First-principles data

Formula & System & Method & Remark & Result \\
\hline
gaseous NiBr2 & name: nickel dibromide & ωB97M-V//ωB97X-D3(BJ) & not checked against measurements; a ground state's spin is unsure; spin-contaminated & adiabatic ionisation potential (AIP) for forming the rearranged cation 10.57 eV \\
gaseous B(CH2SiMe3)Cl2 & name: dichloro(trimethylsilylmethyl)borane & r2SCAN-D4//ωB97X-D3(BJ) & - & adiabatic ionization energy 9.26 eV \\